When the (010) surface of Pt5NiGe3 (space group Amm2) (11.5 Å film) is calculated with GGA-PBEsol, the density of states within about 0.2 eV of the Fermi level is 0.368 states/eV per atom.
We ran GGA-PBEsol on the (100) HgC4N2H4Br2 surface (space group C2/m) (11.9-Å-thick slab) and found that its ionization potential is 5.84 eV.
We ran GGA-PBEsol on MgPt4Ni3Pd (space group Fmm2) and found that its formation energy is -0.19 eV per atom.
We ran DFT-LDA on a neutral F monovacancy in CaYSe2F (space group P4/nmm) (vs. pure elements, 30 atoms/cell) (remark: doubtful: it includes the strain energy of another functional's geometry) and found that its formation energy is 4.75 eV.
When Si incorporated on the Al sublattice in L21 ScPd2Al (1 of 8 replaced) is calculated with HSE, the density of states within about 0.4 eV of the Fermi level is 0.377 states/eV per atom.
When the (101) MnCo5 surface (space group P4/mmm) (9.5-Å-thick slab) is calculated with MEAM (force field), the surface energy is 1.95 J/m².
We ran r²SCAN on Ca2LaZn2Ga2 (space group R-3m) and found that its density of states within about 0.4 eV of the Fermi level is 0.493 states/eV per atom.
We ran rVV10 on I incorporated on the Se sublattice (site 6 of 8) in TiVSn2Se8 (space group P1) (1 of 16 replaced) and found that its substitution energy is -0.76 eV.
When Ge incorporated on the Sn sublattice in Sc4Au3Sn (space group R-3m) (1 of 4 replaced) is calculated with r²SCAN, the density of states within about 0.4 eV of the Fermi level is 0.672 states/eV per atom.
We ran GGA-PBEsol on a neutral vanadium monovacancy in ordered Hf0.5Zr0.5V2 (space group F-43m) (cell size N_atoms = 24) and found that its density of states within about 0.4 eV of the Fermi level is 1.642 states/eV per atom.
We ran HISS on Y5Si3 (space group Fmmm) and found that its density of states within about 0.4 eV of the Fermi level is 0.732 states/eV per atom.
We ran PET-OMat-S (machine-learned potential) on neutral antisite C on the Si sublattice in V2CSi (space group P63/mmc) (vs. pure elements, 32 atoms/cell) and found that its formation energy is 3.01 eV.
We ran r²SCAN on the (100) EuRh2Ge2 surface (space group I4/mmm) (6.2-Å-thick slab) and found that its net magnetic moment is 1.36 μB per atom.
We ran HSE on the (100) surface of GaI2 (space group C2) (20.6 Å film) and found that its electron affinity is 3.58 eV.
We ran DFT-LDA on Ag3ZrSe4 (space group Fmm2) and found that its density of states within about 0.4 eV of the Fermi level is 0.629 states/eV per atom.
We ran MACE-MPA-0 (machine-learned potential) on BaRu2O6 (space group P-31m) and found that its bulk modulus is 83 GPa.
When Ag4Zn3 (space group I4/mmm) is calculated with PET-MAD-S 1.6 (machine-learned potential), the lowest optical phonon at the zone centre (negative if imaginary) is 59.97 cm⁻¹.
When CsCaBr3 (space group Cmcm) is calculated with r²SCAN, the volume is 36.2 Å³ per atom.
When Hf incorporated on the Sc sublattice in ScZrTe (space group P4/nmm) (1 of 8 replaced) is calculated with r²SCAN, the lattice constant a is 4.112 Å, the lattice constant c is 8.033 Å, the mean distance from the doped site to its 5 nearest neighbours is 2.975 Å and the change in volume per atom is -0.569 %.
When a neutral Au monovacancy (8-fold site) in Mg4Au3Cu (space group R-3m) (cell size N_atoms = 32) is calculated with r²SCAN, the mean outward shift of the defect site's first shell of neighbours is -0.029 Å and the largest shift of a host atom is 0.029 Å.
When a neutral native Cs interstitial in Cs3CdCl5 (space group I4/mcm) (cell size N_atoms = 36) is calculated with GGA-PBEsol, the calculated widest gap near the Fermi level is 2.684 eV and the calculated gap between filled and empty levels is 0.364 eV.
When Al incorporated on the Si sublattice (site 12 of 14) in ordered Ge0.125Si0.875 (space group R3m) (1 of 42 replaced) is calculated with r²SCAN (remark: doubtful), the substitution energy is 0.79 eV.
When a neutral H interstitial in A15 W3Si (space group Pm-3n) (32-atom cell) is calculated with HSE, the density of states within about 0.4 eV of the Fermi level is 0.353 states/eV per atom.
When the (001) AgCuF3 surface (space group Pnma) (5.5-Å-thick slab) is calculated with GGA-PBEsol (remark: doubtful), the work function is 6.23 eV.